DFT results

compound & case & theory & remark & length of the diffusive jump over the energy barrier [Å] & maximum net displacement of a glass atom in the jump over the barrier [Å] & single-hop migration barrier from the shallower site (coarser settings) [eV] & barrier height of that single hop above the lower of its two minima, at coarser numerical settings [eV] \\
\hline
normal-density amorphous SiO₂ generated by bond switching & one Kr atom, in the ring of 7 Si and 7 O forming one cell's limiting constriction, whose centre lies 2.27 Å from the nearest atom of the undistorted network, shortest contact 2.65 Å for Kr···O & r²SCAN+rVV10 & the glass is a bond-switching model & 5.3 & 0.4 & 1.04 & 1.66 \\